Relaxed structures from a DFT study of the reaction Si2Cl6 → SiCl3* + SiCl3* (dissociative adsorption; SiCl3 = trichlorosilyl) on Ru(0001), with a quarter layer of O in hcp hollows (2×2)

They can include metastable forms and reference structures, such as a clean host or a free molecule. Learned potentials proposed many of the starting structures, and made any amorphous part.

A slab (Cl6O4Ru64Si2), relaxed in r2SCAN+rVV10 with the first 32 atoms held:
76
Lattice="10.788 0 0 -5.394 9.3427 0 0 0 25" pbc="T T F"
Ru 0 1.557 6
Ru 2.697 1.557 6
Ru 5.394 1.557 6
Ru 8.091 1.557 6
Ru -1.348 3.893 6
Ru 1.349 3.893 6
Ru 4.046 3.893 6
Ru 6.743 3.893 6
Ru -2.697 6.229 6
Ru 0 6.229 6
Ru 2.697 6.229 6
Ru 5.394 6.229 6
Ru -4.045 8.564 6
Ru -1.348 8.564 6
Ru 1.349 8.564 6
Ru 4.046 8.564 6
Ru 1.349 0.779 8.126
Ru 4.045 0.779 8.126
Ru 6.743 0.779 8.126
Ru 9.44 0.779 8.126
Ru 0 3.114 8.126
Ru 2.697 3.114 8.126
Ru 5.394 3.114 8.126
Ru 8.091 3.114 8.126
Ru -1.348 5.45 8.126
Ru 1.349 5.45 8.126
Ru 4.046 5.45 8.126
Ru 6.743 5.45 8.126
Ru -2.697 7.786 8.126
Ru 0 7.786 8.126
Ru 2.697 7.786 8.126
Ru 5.394 7.786 8.126
Ru -0.005 1.557 10.218
Ru 5.391 1.559 10.22
Ru -2.705 6.233 10.214
Ru 2.695 6.233 10.218
Ru 2.691 1.534 10.28
Ru 8.087 1.539 10.3
Ru -1.327 3.89 10.257
Ru 1.328 3.905 10.278
Ru 4.062 3.91 10.281
Ru 6.718 3.901 10.264
Ru 0.013 6.211 10.257
Ru 5.383 6.209 10.27
Ru -4.034 8.583 10.269
Ru -1.368 8.581 10.265
Ru 1.362 8.576 10.3
Ru 4.022 8.577 10.302
Ru 2.693 3.116 12.282
Ru 8.078 3.162 12.325
Ru -1.251 5.393 12.277
Ru 6.654 5.406 12.32
Ru -0.048 7.773 12.326
Ru 5.412 7.775 12.315
Ru -2.703 7.885 12.321
Ru 1.431 0.736 12.366
Ru 3.955 0.747 12.361
Ru 6.818 0.735 12.378
Ru 9.357 0.736 12.378
Ru 0.009 3.201 12.361
Ru 5.376 3.208 12.361
Ru 1.278 5.399 12.361
Ru 4.123 5.4 12.366
Ru 2.693 7.879 12.378
O 0.012 1.563 13.487
O 5.375 1.568 13.481
O 2.698 6.215 13.487
O -2.63 6.191 13.648
Cl 7.887 3.661 14.794
Cl -0.574 7.687 14.797
Cl 5.592 7.669 15.126
Si -2.045 5.855 15.174
Cl -0.584 5.008 16.355
Si -3.765 6.845 16.429
Cl 6.039 5.491 17.573
Cl -3.088 8.375 17.574

A slab (Cl6O4Ru64Si2), relaxed in r2SCAN+rVV10 with the first 32 atoms held:
76
Lattice="10.788 0 0 -5.394 9.3427 0 0 0 25" pbc="T T F"
Ru 0 1.557 6
Ru 2.697 1.557 6
Ru 5.394 1.557 6
Ru 8.091 1.557 6
Ru -1.348 3.893 6
Ru 1.348 3.893 6
Ru 4.045 3.893 6
Ru 6.743 3.893 6
Ru -2.697 6.228 6
Ru 0 6.228 6
Ru 2.697 6.228 6
Ru 5.394 6.228 6
Ru -4.045 8.564 6
Ru -1.348 8.564 6
Ru 1.348 8.564 6
Ru 4.045 8.564 6
Ru 1.348 0.779 8.126
Ru 4.045 0.779 8.126
Ru 6.743 0.779 8.126
Ru 9.44 0.779 8.126
Ru 0 3.114 8.126
Ru 2.697 3.114 8.126
Ru 5.394 3.114 8.126
Ru 8.091 3.114 8.126
Ru -1.348 5.45 8.126
Ru 1.348 5.45 8.126
Ru 4.045 5.45 8.126
Ru 6.743 5.45 8.126
Ru -2.697 7.786 8.126
Ru 0 7.786 8.126
Ru 2.697 7.786 8.126
Ru 5.394 7.786 8.126
Ru -0.005 1.56 10.218
Ru 5.39 1.56 10.214
Ru -2.7 6.23 10.218
Ru 2.691 6.231 10.219
Ru 2.69 1.529 10.272
Ru 8.088 1.531 10.278
Ru -1.324 3.91 10.283
Ru 1.324 3.91 10.288
Ru 4.067 3.911 10.274
Ru 6.719 3.908 10.274
Ru -0.001 6.203 10.289
Ru 5.39 6.2 10.277
Ru -4.027 8.579 10.276
Ru -1.378 8.577 10.272
Ru 1.369 8.581 10.278
Ru 4.017 8.581 10.278
Ru 3.952 0.728 12.336
Ru 2.713 3.105 12.31
Ru 8.087 3.115 12.275
Ru -0.007 7.801 12.313
Ru 5.388 7.786 12.273
Ru 1.414 0.725 12.358
Ru 6.818 0.749 12.365
Ru 9.351 0.735 12.376
Ru -0.01 3.205 12.371
Ru 5.402 3.204 12.355
Ru -1.275 5.397 12.369
Ru 1.268 5.406 12.369
Ru 4.13 5.416 12.365
Ru 6.659 5.401 12.371
Ru -2.713 7.874 12.363
Ru 2.705 7.879 12.365
O 5.342 1.544 13.527
O -0.001 1.553 13.5
O -2.7 6.224 13.499
O 2.696 6.231 13.499
Cl 2.804 3.038 14.876
Cl 0.144 7.943 14.9
Cl -3 8.536 15.934
Cl 6.068 3.137 15.968
Si 4.301 2.152 16.053
Si -1.069 9.133 16.114
Cl 3.515 2.524 17.911
Cl -0.355 8.667 17.964

A slab (Cl6O4Ru64Si2), relaxed in r2SCAN+rVV10 with the first 32 atoms held:
76
Lattice="10.788 0 0 -5.394 9.3427 0 0 0 25" pbc="T T F"
Ru 0 1.557 6
Ru 2.697 1.557 6
Ru 5.394 1.557 6
Ru 8.091 1.557 6
Ru -1.348 3.893 6
Ru 1.349 3.893 6
Ru 4.046 3.893 6
Ru 6.743 3.893 6
Ru -2.697 6.229 6
Ru 0 6.229 6
Ru 2.697 6.229 6
Ru 5.394 6.229 6
Ru -4.045 8.564 6
Ru -1.348 8.564 6
Ru 1.349 8.564 6
Ru 4.046 8.564 6
Ru 1.349 0.779 8.126
Ru 4.045 0.779 8.126
Ru 6.743 0.779 8.126
Ru 9.44 0.779 8.126
Ru 0 3.114 8.126
Ru 2.697 3.114 8.126
Ru 5.394 3.114 8.126
Ru 8.091 3.114 8.126
Ru -1.348 5.45 8.126
Ru 1.349 5.45 8.126
Ru 4.046 5.45 8.126
Ru 6.743 5.45 8.126
Ru -2.697 7.786 8.126
Ru 0 7.786 8.126
Ru 2.697 7.786 8.126
Ru 5.394 7.786 8.126
Ru -0.015 1.572 10.2
Ru 5.379 1.557 10.223
Ru 2.695 6.219 10.218
Ru 2.688 1.534 10.252
Ru 8.077 1.538 10.273
Ru -1.342 3.904 10.265
Ru 1.325 3.903 10.255
Ru 4.064 3.913 10.269
Ru 6.722 3.903 10.275
Ru -2.705 6.231 10.29
Ru 0.007 6.21 10.251
Ru 5.389 6.217 10.28
Ru -4.037 8.582 10.279
Ru -1.37 8.581 10.251
Ru 1.362 8.571 10.278
Ru 4.036 8.568 10.286
Ru 9.332 0.728 12.339
Ru 3.999 0.763 12.328
Ru 2.687 3.11 12.266
Ru 8.082 3.1 12.305
Ru 0.011 3.189 12.324
Ru 5.361 3.197 12.343
Ru -1.29 5.438 12.331
Ru 1.301 5.394 12.336
Ru -2.647 7.812 12.343
Ru -0.019 7.772 12.259
Ru 5.397 7.78 12.337
Ru 6.801 0.709 12.357
Ru 1.391 0.78 12.412
Ru 4.108 5.388 12.357
Ru 6.717 5.429 12.352
Ru 2.684 7.869 12.361
O -0.135 1.619 13.512
O 5.387 1.56 13.494
O 2.697 6.228 13.497
O 6.782 5.419 14.413
Si 1.58 0.018 14.563
Cl 7.937 2.665 14.864
Cl -0.959 5.23 14.897
Cl 5.32 8.049 14.896
Cl -2.191 8.073 14.957
Si 7.838 4.693 15.304
Cl 1.571 1.279 16.178
Cl 7.564 4.911 17.289

A slab (Cl6O4Ru64Si2), relaxed in r2SCAN+rVV10 with the first 32 atoms held:
76
Lattice="10.788 0 0 -5.394 9.3427 0 0 0 27.5" pbc="T T F"
Ru 0 1.557 6
Ru 2.697 1.557 6
Ru 5.394 1.557 6
Ru 8.091 1.557 6
Ru -1.348 3.893 6
Ru 1.349 3.893 6
Ru 4.046 3.893 6
Ru 6.743 3.893 6
Ru -2.697 6.229 6
Ru 0 6.229 6
Ru 2.697 6.229 6
Ru 5.394 6.229 6
Ru -4.045 8.564 6
Ru -1.348 8.564 6
Ru 1.349 8.564 6
Ru 4.046 8.564 6
Ru 1.349 0.779 8.126
Ru 4.045 0.779 8.126
Ru 6.743 0.779 8.126
Ru 9.44 0.779 8.126
Ru 0 3.114 8.126
Ru 2.697 3.114 8.126
Ru 5.394 3.114 8.126
Ru 8.091 3.114 8.126
Ru -1.348 5.45 8.126
Ru 1.349 5.45 8.126
Ru 4.046 5.45 8.126
Ru 6.743 5.45 8.126
Ru -2.697 7.786 8.126
Ru 0 7.786 8.126
Ru 2.697 7.786 8.126
Ru 5.394 7.786 8.126
Ru -0.005 1.556 10.218
Ru 5.39 1.559 10.22
Ru -2.705 6.232 10.214
Ru 2.694 6.233 10.216
Ru 2.692 1.532 10.282
Ru 8.085 1.543 10.305
Ru -1.329 3.889 10.257
Ru 1.327 3.903 10.277
Ru 4.064 3.908 10.281
Ru 6.717 3.901 10.269
Ru 0.012 6.212 10.253
Ru 5.385 6.209 10.268
Ru -4.033 8.583 10.27
Ru -1.37 8.584 10.267
Ru 1.361 8.578 10.298
Ru 4.021 8.579 10.299
Ru 2.694 3.115 12.282
Ru 8.084 3.167 12.335
Ru -1.256 5.396 12.274
Ru 6.659 5.41 12.32
Ru -0.044 7.763 12.322
Ru 5.407 7.775 12.321
Ru -2.702 7.882 12.322
Ru 1.431 0.737 12.366
Ru 3.959 0.746 12.365
Ru 6.817 0.736 12.382
Ru 9.354 0.739 12.377
Ru 0.01 3.202 12.358
Ru 5.378 3.206 12.365
Ru 1.275 5.394 12.354
Ru 4.122 5.396 12.359
Ru 2.688 7.879 12.371
O 0.011 1.563 13.486
O 5.376 1.568 13.491
O 2.694 6.213 13.478
O -2.641 6.221 13.652
Cl 8.11 3.743 14.85
Cl -0.382 7.4 14.787
Cl 5.291 7.589 14.929
Si -2.141 5.963 15.246
Si -3.827 7.308 16.204
Cl -3.1 9.173 16.557
Cl -1.108 5.349 16.953
Cl 6.155 6.525 17.891

A slab (Cl6O4Ru64Si2), relaxed in r2SCAN+rVV10 with the first 32 atoms held:
76
Lattice="10.788 0 0 -5.394 9.3427 0 0 0 27.5" pbc="T T F"
Ru 0 1.557 6
Ru 2.697 1.557 6
Ru 5.394 1.557 6
Ru 8.091 1.557 6
Ru -1.348 3.893 6
Ru 1.348 3.893 6
Ru 4.045 3.893 6
Ru 6.743 3.893 6
Ru -2.697 6.228 6
Ru 0 6.228 6
Ru 2.697 6.228 6
Ru 5.394 6.228 6
Ru -4.045 8.564 6
Ru -1.348 8.564 6
Ru 1.348 8.564 6
Ru 4.045 8.564 6
Ru 1.348 0.779 8.126
Ru 4.045 0.779 8.126
Ru 6.743 0.779 8.126
Ru 9.44 0.779 8.126
Ru 0 3.114 8.126
Ru 2.697 3.114 8.126
Ru 5.394 3.114 8.126
Ru 8.091 3.114 8.126
Ru -1.348 5.45 8.126
Ru 1.348 5.45 8.126
Ru 4.045 5.45 8.126
Ru 6.743 5.45 8.126
Ru -2.697 7.786 8.126
Ru 0 7.786 8.126
Ru 2.697 7.786 8.126
Ru 5.394 7.786 8.126
Ru -0.005 1.56 10.218
Ru 5.39 1.56 10.214
Ru -2.7 6.23 10.218
Ru 2.691 6.231 10.219
Ru 2.69 1.529 10.272
Ru 8.088 1.531 10.278
Ru -1.324 3.91 10.283
Ru 1.324 3.91 10.288
Ru 4.067 3.911 10.274
Ru 6.719 3.908 10.274
Ru -0.001 6.203 10.289
Ru 5.39 6.2 10.277
Ru -4.027 8.579 10.276
Ru -1.378 8.577 10.272
Ru 1.369 8.581 10.278
Ru 4.017 8.581 10.278
Ru 3.952 0.728 12.336
Ru 2.713 3.105 12.31
Ru 8.087 3.115 12.275
Ru -0.007 7.801 12.313
Ru 5.388 7.786 12.273
Ru 1.414 0.725 12.358
Ru 6.818 0.749 12.365
Ru 9.351 0.735 12.376
Ru -0.01 3.205 12.371
Ru 5.402 3.204 12.355
Ru -1.275 5.397 12.369
Ru 1.268 5.406 12.369
Ru 4.13 5.416 12.365
Ru 6.659 5.401 12.371
Ru -2.713 7.874 12.363
Ru 2.705 7.879 12.365
O 5.342 1.544 13.527
O -0.001 1.553 13.5
O -2.7 6.224 13.499
O 2.696 6.231 13.499
Cl 2.804 3.038 14.876
Cl 0.144 7.943 14.9
Cl -3 8.536 15.934
Cl 6.067 3.137 15.968
Si 4.3 2.152 16.053
Si -1.07 9.132 16.114
Cl 3.513 2.523 17.911
Cl -0.356 8.667 17.964

A slab (Cl6O4Ru64Si2), relaxed in r2SCAN+rVV10 with the first 32 atoms held:
76
Lattice="10.788 0 0 -5.394 9.3427 0 0 0 27.5" pbc="T T F"
Ru 0 1.557 6
Ru 2.697 1.557 6
Ru 5.394 1.557 6
Ru 8.091 1.557 6
Ru -1.348 3.893 6
Ru 1.349 3.893 6
Ru 4.046 3.893 6
Ru 6.743 3.893 6
Ru -2.697 6.229 6
Ru 0 6.229 6
Ru 2.697 6.229 6
Ru 5.394 6.229 6
Ru -4.045 8.564 6
Ru -1.348 8.564 6
Ru 1.349 8.564 6
Ru 4.046 8.564 6
Ru 1.349 0.779 8.126
Ru 4.045 0.779 8.126
Ru 6.743 0.779 8.126
Ru 9.44 0.779 8.126
Ru 0 3.114 8.126
Ru 2.697 3.114 8.126
Ru 5.394 3.114 8.126
Ru 8.091 3.114 8.126
Ru -1.348 5.45 8.126
Ru 1.349 5.45 8.126
Ru 4.046 5.45 8.126
Ru 6.743 5.45 8.126
Ru -2.697 7.786 8.126
Ru 0 7.786 8.126
Ru 2.697 7.786 8.126
Ru 5.394 7.786 8.126
Ru -0.015 1.572 10.2
Ru 5.379 1.557 10.223
Ru 2.695 6.219 10.218
Ru 2.688 1.534 10.252
Ru 8.077 1.538 10.273
Ru -1.342 3.904 10.265
Ru 1.325 3.903 10.255
Ru 4.064 3.913 10.269
Ru 6.722 3.903 10.275
Ru -2.705 6.231 10.29
Ru 0.007 6.21 10.251
Ru 5.389 6.217 10.28
Ru -4.037 8.582 10.279
Ru -1.37 8.581 10.251
Ru 1.362 8.571 10.278
Ru 4.036 8.568 10.286
Ru 9.332 0.728 12.339
Ru 3.999 0.763 12.328
Ru 2.687 3.11 12.266
Ru 8.082 3.1 12.305
Ru 0.011 3.189 12.324
Ru 5.361 3.197 12.343
Ru -1.29 5.438 12.331
Ru 1.301 5.394 12.336
Ru -2.647 7.812 12.343
Ru -0.019 7.772 12.259
Ru 5.397 7.78 12.337
Ru 6.801 0.709 12.357
Ru 1.391 0.78 12.412
Ru 4.108 5.388 12.357
Ru 6.717 5.429 12.352
Ru 2.684 7.869 12.361
O -0.136 1.619 13.512
O 5.387 1.56 13.494
O 2.697 6.228 13.497
O 6.781 5.419 14.413
Si 1.58 0.018 14.563
Cl 7.937 2.665 14.864
Cl -0.96 5.23 14.897
Cl 5.32 8.049 14.896
Cl -2.191 8.074 14.957
Si 7.837 4.693 15.304
Cl 1.571 1.279 16.178
Cl 7.564 4.911 17.289
